{"formula": "Ir1 Ru1 Sc1 Zr1", "sg": "F-43m", "xc": "r2SCAN meta-GGA", "elastic stiffness constant C11 [GPa]": 320, "elastic stiffness constant C12 [GPa]": 120, "elastic stiffness constant C44 [GPa]": 80.3}
{"formula": "Al1 Ca1 Pd4 Sn2", "sg": "R-3m", "xc": "r2SCAN meta-GGA", "spectral extent of optical hyperbolicity [eV]": 0.00, "mean imaginary part of the interband dielectric function from 800 to 2500 nm": 18}
{"formula": "VMo7", "sg": "P4/mmm", "xc": "r2SCAN meta-GGA", "mean net atomic charge of V from Bader analysis [e]": 0.75, "mean net atomic charge of Mo from Bader analysis [e]": -0.11}
{"formula": "C24H48N2O2", "sg": "P-1", "xc": "r2SCAN+rVV10", "size of the N NMR quadrupolar coupling C_Q [MHz]": 4.42, "frequency of the uppermost N NQR line [MHz]": 3.57}
{"formula": "Ba4PtAg", "sg": "P4/mmm", "xc": "r2SCAN meta-GGA", "free-carrier plasma energy without interband screening [eV]": 2.81, "smallest principal value of unscreened ħω_p [eV]": 2.74, "lowest plasmon frequency [eV]": 2.43, "photon-energy span of the clear window above the plasmon [eV]": 0.00, "−ε_1/ε_2 at 633 nm": 1.2, "total solar absorptance of an opaque surface [%]": 45}
{"formula": "S1 Si2 Ti6", "sg": "P-62m", "xc": "r2SCAN meta-GGA", "400–700 nm absorption cross section per volume of a sphere in water in the small-particle limit [μm²/μm³]": 15, "700–1350 nm absorption cross section per volume of a sphere in water in the small-particle limit [μm²/μm³]": 3.6}
{"formula": "Cu3 Ga4 La2 Ni1", "sg": "P-4m2", "xc": "r2SCAN meta-GGA", "mean Bader basin volume V_Bader of La [Å^3]": 21.7, "mean Bader basin volume V_Bader of Ni [Å^3]": 16.2, "mean Bader basin volume V_Bader of Cu [Å^3]": 16.7, "mean Bader basin volume V_Bader of Ga [Å^3]": 17.8}
{"formula": "ordered RuI2.5Br0.5", "sg": "Amm2", "xc": "r2SCAN+rVV10", "interband ε_2 at 3 eV": 7.2, "interband ε_2 at 5 eV": 3.7}
{"formula": "C1 Sn1 Ta1 Ti1", "sg": "P-6m2", "xc": "r2SCAN meta-GGA", "plasma energy [eV]": 4.86, "Fermi-surface rms average of v_F [×10⁵ m/s]": 4.95, "figure of merit ρ_0λ [×10⁻¹⁶ Ω m²]": 12.1, "lowest plasma frequency ω_p [eV]": 2.92, "Drude plasma energy (maximum over directions) [eV]": 5.59, "ρλ product along the best axis [×10⁻¹⁶ Ω m²]": 9.20}
{"formula": "ScMg3", "sg": "P63/mmc", "xc": "r2SCAN meta-GGA", "interband ε_2 at 3 eV": 12, "interband ε_2 at 5 eV": 4.1}
{"formula": "Ba8 Ga2 In3", "sg": "Cmmm", "xc": "r2SCAN meta-GGA", "number of electrons in occupied 5p states per Ba atom": 6.0, "centroid of the occupied Ba 5p PDOS (E_F = 0) [eV]": -14.28, "number of electrons in occupied 5s states per In atom": 1.7, "centroid of the occupied In 5s PDOS (E_F = 0) [eV]": -4.91, "number of electrons in occupied 5p states per In atom": 2.9, "centroid of the occupied In 5p PDOS (E_F = 0) [eV]": -0.91}
{"formula": "Ca2 Ir1 Ni1", "sg": "R3m", "xc": "r2SCAN+rVV10", "nickel electric field gradient (V_zz) [×10²¹ V/m²]": -4.76, "η of the EFG at Ni": 0.00, "size of the Ni NMR quadrupolar coupling C_Q [MHz]": 18.6, "frequency of the uppermost Ni NQR line [MHz]": 9.31}